First-principles data

## NaFeS3 (R-3)
r2SCAN results
shear modulus (Hill average): 11.71 GPa
Young's modulus (Hill average): 32.25 GPa
elastic constant C11: 91.22 GPa
elastic constant C12: 67.69 GPa
elastic constant C13: 21.45 GPa
elastic constant C33: 43.80 GPa

## 27R-SiC (R3m), +2% uniaxial strain along [0001], other dimensions held
PBEsol results
calculated band gap: 1.83 eV
observed: unstrained SiC (3C): band gap = 2.3 eV (indirect; same value listed for 0 K and room temperature)

## O$_{8}$Sb$_{2}$Sr$_{3}$ (R$\bar{3}$m)
PBEsol results
remark: without LO-TO splitting
highest zone-center phonon: 793 cm-1

## Cs$_{2}$LaLuS$_{4}$ (P$\bar{3}$m1)
PBEsol results
remark: without LO-TO splitting
highest zone-center phonon: 274 cm-1

## ordered TiSi$_{0.75}$Ge$_{0.25}$ (C2/m)
PBEsol results
density of states within about 0.2 eV of the Fermi level: 0.572 states/eV per atom

## Sr2Mg2Ag2Si3Ge (C2)
PBEsol results
volume: 20.7 Å³/atom

## S$_{3}$TeWZr (P3m1)
r²SCAN+rVV10 results
formation energy: -0.92 eV/atom

## AlCuNiSc (F$\bar{4}$3m)
r2SCAN results
density of states within about 0.2 eV of the Fermi level: 0.553 states/eV per atom
mean Fermi velocity: 4.832 10⁵ m/s

## AlB2-type manganese diboride (P6/mmm)
PBEsol+DMFT results
largest lasting moment of a d shell in the paramagnet: 1.808 μB
largest instantaneous moment of a d shell: 2.494 μB

## NbRu$_{3}$Ta$_{2}$Ti$_{3}$V$_{3}$ (Cmm2)
r2SCAN results
density of states within about 0.4 eV of the Fermi level: 0.913 states/eV per atom

## ScNbRh4 (F-43m)
PBEsol results
remark: without LO-TO splitting
highest zone-center phonon: 337 cm-1

## CN$_{2}$Si (Pmn2$_{1}$)
PET-OMat-S (machine-learned potential) results
shear modulus (Hill average): 161.8 GPa
Young's modulus (Hill average): 395.7 GPa
highest zone-centre vibration of the computed cell: 1145 cm⁻¹
energy of mixing from CN and SiN in the Pnnm structure: 237.3 meV/atom
Poisson's ratio (Hill average): 0.223
longitudinal speed of sound in a polycrystal: 12.12 km/s

## Ca$_{2}$InLaO (P4/mmm)
PBEsol results
density of states within about 0.4 eV of the Fermi level: 0.342 states/eV per atom
highest zone-centre vibration of the computed cell: 306.1 cm⁻¹

## AlNb$_{2}$ (I4/mmm)
PBEsol+DMFT results
largest lasting moment of a d shell in the paramagnet: 0.155 μB
largest instantaneous moment of a d shell: 1.749 μB
mass enhancement of the quasiparticles: 1.121

## PdPtSTe$_{3}$ (Cm)
rVV10 results
density of states within about 0.4 eV of the Fermi level: 0.479 states/eV per atom
highest zone-centre vibration of the computed cell: 227.7 cm⁻¹

## FeLuNO (P4/mmm)
WC results
calculated band gap: 0.00 eV

## MgLu2HfO6 (R-3)
LDA results
shear modulus (Hill average): 74.62 GPa
Young's modulus (Hill average): 187.0 GPa
elastic constant C11: 351.0 GPa
elastic constant C12: 133.7 GPa
elastic constant C13: 47.92 GPa

## Pb$_{5}$SSe$_{3}$Te (I4mm)
PBEsol results
remark: doubtful: the gap is so narrow that the bands may be inverted
hole mass (harmonic mean over directions): 0.170 m_e

## HgMgTe$_{5}$Zn$_{3}$ (R3m)
r2SCAN results
remark: doubtful: two programs disagree under PBEsol
mean lattice thermal conductivity at 300 K: 2.705 W/(m K)
lattice thermal conductivity along the c axis at 300 K: 1.285 W/(m K)
mean lattice thermal conductivity at 300 K with a single isotope of each element: 2.773 W/(m K)

## WTiSi (Pmmn), on the lattice of WMoSi
PBEsol results
calculated band gap: 0.00 eV

## In$_{2}$LiNaO$_{4}$ (I$\bar{4}$)
r²SCAN+D3(BJ) results
mean electronic relative permittivity: 3.566
long-wavelength refractive index (mean over directions): 1.888
birefringence (extraordinary less ordinary index): 0.065

## CsS$_{2}$Y (R$\bar{3}$m)
PBE0-1/3 results
calculated smallest direct gap: 5.026 eV

## Ba$_{2}$Br$_{2}$FH (P$\bar{4}$m2)
HSE06 results
calculated band gap: 4.93 eV

## Al$_{4}$As$_{3}$GaP$_{2}$ (I$\bar{4}$m2), uniaxially strained by -1.5% along [110]
PBEsol results
energy relative to the unstrained cell: 1.171 meV/atom
uniaxial stress, positive in tension: -1.127 GPa